Computed values

## wurtzite GaN (space group P6$_{3}$mc, #186), antisite N on the Ga sublattice, net spin 1 μB at charge -1 and 2 μB at charge -2
HISS results
remark: the spin is unsure
mass-weighted displacement ΔQ between the charge states (-1/-2): 1.71 amu^½ Å
largest displacement of an atom between the charge states (-1/-2): 0.13 Å